Calculated properties

formula  symmetry  case  functional  result
SrIrZnSn  R3m  -  mBEEF  density of states within about 0.2 eV of the Fermi level 0.288 states/eV per atom; mean Fermi velocity 6.114 10⁵ m/s
NiCu3O6  Cmmm  Cl substituting for O (4-fold site), 1 in 18  r2SCAN meta-GGA  lattice constant a 7.358 Å; lattice constant b 9.570 Å; lattice constant c 2.895 Å; mean distance from the doped site to its 2 nearest neighbours 2.161 Å; change in volume per atom 4.597 %